Simulation summary

Task: estimate the r2SCAN result for Sr₂ScRh₄As₃ (space group No. 115).
Answer: computed band gap 0.00 eV

Task: estimate the r2SCAN+rVV10 result for Pu3SeI7 (space group P3m1).
Answer: width of the fully spin-polarized energy window below the VBM 0.98 eV and opposite-spin conduction band edge above the CBM 1.71 eV

Task: estimate the r2SCAN result for Sr2Pd4In3Bi (space group P-4m2).
Answer: 4d orbital population per Pd atom (occupied states) 9.4, Pd 4d-band center vs. EF (occupied states) -3.00 eV, 5s orbital population per In atom (occupied states) 1.4, In 5s-band center vs. EF (occupied states) -5.62 eV, 5p orbital population per In atom (occupied states) 2.2 and In 5p-band center vs. EF (occupied states) -2.43 eV

Task: estimate the r2SCAN+rVV10 result for CaLa₂YSe₄ (space group No. 10).
Answer: CIELAB lightness L* 54, redness (a*) -2, b* value 30 and chroma (C*ab) 30

Q: What does r2SCAN give for Ba₂InO₃Br (space group No. 129)?
A: The unsigned quadrupole coupling constant (QCC) of Br is 31.5 MHz and the highest Br NQR frequency is 15.7 MHz.

Q: What does r2SCAN+rVV10 give for Rb2KBi2Cl9 (space group P321)?
A: The electron DOS mass mde is 3.0 m₀, the effective density of states at the conduction band edge at 300 K is 1.3e+20 cm^-3, the energy of the next conduction band above the lowest one is 0.00 eV, the mh is 1.5 m₀, the effective hole mass for density of states calculations is 2.3 m₀ and the NV (300 K) is 8.6e+19 cm^-3.

Task: estimate the r2SCAN result for CoIrPt (space group No. 107).
Answer: net magnetization 0.00 μB/atom

Q: What does r2SCAN+rVV10 shifted to the HSE06 gap give for SrCuPuSe₃ (space group No. 63)?
A: The a-axis refractive index at 589 nm is 2.42, the refractive index for 589 nm light polarised parallel to the b-axis is 2.69 and the refractive index along the c axis at 589 nm is 2.95.

Task: estimate the r2SCAN result for Sc₃CoGa₃Ge₂ (space group No. 189) (remark: metallic, and in good metals electrons carry most of the heat).
Answer: B/G 1.39, compressional wave velocity 5.88 km s⁻¹, transverse sound velocity 3.56 km s⁻¹, mean sound velocity vm 3.93 km s⁻¹, ΘD 459 K and minimal lattice thermal conductivity (k_min) 1.1 W m-1 K-1

Q: What does r2SCAN give for CuCoPdS₄ (space group No. 74)?
A: The interband absorption edge is 0.51 eV, the fraction of incident sunlight absorbed by an opaque specimen is 51 %, the light transmittance τv of a 10 nm layer is 23 %, the spectral width of the hyperbolic regime is 0.00 eV and the mean imaginary part of the interband dielectric function from 800 to 2500 nm is 13.

Q: What does r2SCAN+rVV10 give for Mn₃SbTe₃ (space group No. 176)?
A: The 5s orbital population per Te atom (occupied states) is 1.9, the Te 5s-band center vs. EF (occupied states) is -11.76 eV, the 5p orbital population per Te atom (occupied states) is 4.6 and the Te 5p-band center vs. EF (occupied states) is -3.28 eV.

Q: What does r2SCAN give for Mg₈Ga₂Si (space group No. 12)?
A: The CIELAB lightness L* is 88, the redness (a*) is -1, the b* value is -3 and the chroma (C*ab) is 3.

Task: estimate the HSE06 result for Rb₄AuH₃ (space group No. 47).
Answer: computed band gap 2.76 eV

Task: estimate the r2SCAN result for Tb(CH₃ON)₂(HCO₂)₃ (space group No. 5).
Answer: ⟨q_Bader⟩(N) -1.33 e, ⟨q_Bader⟩(H) 0.26 e, ⟨q_Bader⟩(Tb) 2.34 e, ⟨q_Bader⟩(C) 1.66 e and ⟨q_Bader⟩(O) -1.29 e

Task: estimate the r2SCAN+U+rVV10 result for Mn₅SnO₁₂ (space group No. 12).
Answer: bulk modulus K 79 GPa

Task: estimate the r2SCAN result for Ca2Zn5Si3 (space group P-4m2).
Answer: EFG Vzz (Ca) 0.82 ×10²¹ V/m², EFG asymmetry parameter η at the Ca site 0.02, unsigned quadrupole coupling constant (QCC) of Ca 0.811 MHz and highest Ca NQR frequency 0.174 MHz

Q: What does r2SCAN+U+rVV10 give for Mn₃TiO₈ (space group No. 166)?
A: The band gap pressure coefficient is -27.4 meV/GPa, the computed band gap volume deformation potential is 1.22 eV, the computed volume deformation potential of the minimum direct band gap is 0.63 eV, the d ln M/d ln V is 0.10 and the bulk modulus (K) is 44.8 GPa.

Q: What does r2SCAN+rVV10 give for TlLa₂AgS₄ (space group No. 63)?
A: The electron DOS mass mde is 2.2 m₀, the effective density of states at the conduction band edge at 300 K is 8.3e+19 cm^-3, the energy of the next conduction band above the lowest one is 0.00 eV, the mh is 0.83 m₀, the effective hole mass for density of states calculations is 0.89 m₀ and the NV (300 K) is 2.1e+19 cm^-3.

Task: estimate the r2SCAN result for YSc₂SnB (space group No. 123).
Answer: EFG Vzz (Y) -21.1 ×10²¹ V/m², EFG asymmetry parameter η at the Y site 0.00, EFG Vzz (Sc) -12.3 ×10²¹ V/m², EFG asymmetry parameter η at the Sc site 0.02, unsigned quadrupole coupling constant (QCC) of Sc 65.4 MHz and highest Sc NQR frequency 14.0 MHz

Q: What does r2SCAN+rVV10 give for PtSbTe4 (space group P2/m)?
A: The reflectivity at 450 nm is 62 %, the reflectivity at 550 nm is 66 %, the reflectivity at 633 nm is 63 % and the reflectivity at 650 nm is 62 %.

Q: What does r2SCAN+rVV10 give for C₆H₃Cl₃O (space group No. 14)?
A: The ⟨q_Bader⟩(C) is 0.17 e, the ⟨q_Bader⟩(H) is 0.28 e, the ⟨q_Bader⟩(O) is -1.18 e and the ⟨q_Bader⟩(Cl) is -0.23 e.

Task: estimate the r2SCAN+rVV10 result for C₁₈H₁₀O₄ (space group No. 2).
Answer: electron effective mass 1.50 m₀

Q: What does r2SCAN shifted to the HSE06 gap give for BaLaMnN₄ (space group No. 11)?
A: The refractive index (589 nm, 36° from c) is 2.93, the refractive index for 589 nm light polarised parallel to the b-axis is 2.99 and the 589 nm refractive index along an indicatrix axis inclined at 19° to a is 3.04.

Task: estimate the r2SCAN+rVV10 result for C₇H₅Cl₂N₃ (space group No. 2).
Answer: formation energy from the elements 0.05 eV atom⁻¹